Simulation summary

Ru(112̄1) surface vacancy (hcp phase), ideal, unreconstructed surface by GGA-PBEsol (remark: not checked against measurements; this ideal face wouldn't be stable in equilibrium) → formation energy with respect to the bulk 0.15 eV